Calculated properties

formula; symmetry; system; theory; remark; formation energy [eV]
MnFe6Ge6; P6/mmm; neutral Ge vacancy defect, Ge-rich chemical potential, lattice site 2c, frac. coords. [1/3, 2/3, 0]; DFT-r2SCAN; ends as Mn on Ge's site beside a vacancy of Mn; 0.87
UCrB4; Pbam; neutral Cr vacancy defect, Cr-rich limit; DFT-r2SCAN; -; 2.48
BaAu2S2; I41/amd; neutral Au vacancy defect, Au-rich limit; r2SCAN+rVV10; -; 1.41
alpha-barium pentafluoroaluminate; -; neutral F vacancy defect, Wyckoff position 4a at (0.11, 0.65, 0.33), F-rich limit; DFT-r2SCAN; -; 6.98
GeSb4S7; P21/m; neutral Sb vacancy defect, 2e (0.56, 0.25, 0.61), Sb-rich environment; r2SCAN+rVV10; ends as S on Sb's site beside a vacancy of S; 2.07
SnPO3F; P21/c; neutral F vacancy, F-rich; r2SCAN+rVV10; -; 5.40
ordered In0.875Al0.125Sb; F-43m; neutral In vacancy defect, Wyckoff position 4a at (0, 0, 0), In-rich limit; r2SCAN+rVV10; -; 2.37
Ti4CN3; P2/c; neutral C vacancy defect, C-rich limit; DFT-r2SCAN; -; 1.48
Ba2Mg3AgGe4; P-4m2; neutral Ba vacancy, Ba-rich; DFT-r2SCAN; -; 3.11
B6C; R-3m; neutral B vacancy, site 18h at 0.11 0.89 0.39, B-rich; DFT-r2SCAN; -; 3.62
CaC2-type yttrium dicarbide; -; neutral Y vacancy defect, Y-rich limit; DFT-r2SCAN; -; 4.50
Sm3Si2O6Cl5; C2/m; neutral O vacancy defect, O-rich chemical potentials, position 4i, (x, y, z) = (0.05, 0, 0.19); DFT-r2SCAN; -; 5.45
TaVO4; I41md; neutral O vacancy, site 8b at 0 0.3 0.48, O-rich; r2SCAN+U; -; 6.11
Sr6YRh(BO3)6; R-3; neutral O vacancy, site 18f at 0.04 0.16 0.39, O-rich; DFT-r2SCAN; -; 4.53
ordered AlSb0.5P0.5; I-42d; neutral Sb vacancy defect, Sb-rich limit; r2SCAN+rVV10; -; 4.10
LaCu2Ge2; I4/mmm; neutral La vacancy defect, La-rich limit; DFT-r2SCAN; -; 4.79